First-principles data

wurtzite GaN [P63mc], P on N's site next to interstitial F, charge 0, spin 1/2, about Cs symmetry, nucleus: Ga with 3 N at 1.91 to 1.93 Å and 1 P at 2.27 Å, 2.27 Å from the atom with the most spin by PBEsol on HSE06 geometries (remark: this charge is never the stable one; the isotropic part lacks core polarization) -> isotropic hyperfine parameter a(⁶⁹Ga) 133 MHz, axial hyperfine coupling constant b of ⁶⁹Ga (with A∥ = a + 2b) 50.2 MHz